{"formula": "monoclinic ZrSnSe4", "sg": "P2/m, #10", "xc": "rev-vdW-DF2", "remark": "doubtful: it includes the strain energy of another functional's geometry", "energy of mixing from SnSe2 and ZrSe2 in the R-3m structure [meV/atom]": 55.30}